- 1L-Cu2WS4/1L-PtSe2: r²SCAN+rVV10 with HSE06 band edges (remark: this method failed a lab check: barrier for holes) valence-band offset (bottom layer minus the top layer) 0.465 eV
- 1L-LaOI/1L-HgI2: r²SCAN+rVV10 with HSE06 band edges (remark: this method failed a lab check: barrier for holes) valence-band offset (bottom layer minus the top layer) 0.514 eV
- 1L-PdSe2/1L-MoSe2: r²SCAN+rVV10 with HSE06 band edges (remark: this method failed a lab check: barrier for holes) valence-band offset (bottom layer minus the top layer) 0.328 eV
- GaSe on MoSTe: r²SCAN+rVV10 with HSE06 band edges (remark: this method failed a lab check: barrier for holes) valence-band offset (bottom layer minus the top layer) 1.55 eV
- 1L-MoSeS/1L-Cu2WS4: r²SCAN+rVV10 with HSE06 band edges (remark: this method failed a lab check: barrier for holes) valence-band offset (bottom layer minus the top layer) -0.0488 eV
- 1L-PtTeS/1L-WSeTe: r²SCAN+rVV10 with HSE06 band edges (remark: unreliable, as it has next to no gap; this method failed a lab check: barrier for holes) valence-band offset (bottom layer minus the top layer) 1.32 eV
- 1L-MoSeS/1L-HfSe2: r²SCAN+rVV10 with HSE06 band edges (remark: this method failed a lab check: barrier for holes) valence-band offset (bottom layer minus the top layer) 0.417 eV
- YOI on MgPSe3: r²SCAN+rVV10 with HSE06 band edges (remark: this method failed a lab check: barrier for holes) valence-band offset (bottom layer minus the top layer) 0.258 eV
- Sb2Te3 on In2Se3-down: r²SCAN+rVV10 with HSE06 band edges (remark: this method failed a lab check: barrier for holes) valence-band offset (bottom layer minus the top layer) -0.187 eV
- 1L-SrFI/1L-Bi2Te2Se: r²SCAN+rVV10 with HSE06 band edges (remark: this method failed a lab check: barrier for holes) valence-band offset (bottom layer minus the top layer) 1.60 eV
- 1L-MoSSe/1L-WSe2: r²SCAN+rVV10 with HSE06 band edges (remark: this method failed a lab check: barrier for holes) valence-band offset (bottom layer minus the top layer) 0.339 eV
- 1L-MgBr2/1L-In2Se3-down: r²SCAN+rVV10 with HSE06 band edges (remark: this method failed a lab check: barrier for holes) valence-band offset (bottom layer minus the top layer) 2.54 eV